Calculated properties

WC predicts that tetragonal AgPtZn₂ (No. 123) has a lowest optical phonon at the zone centre (negative if imaginary) of 86.77 cm⁻¹. HSE06 predicts that antiperovskite tetramanganese nitride (No. 221) (ε_[001] = +0.5%, uniaxial) has a lowest optical phonon at the zone centre (negative if imaginary) of 190.6 cm⁻¹.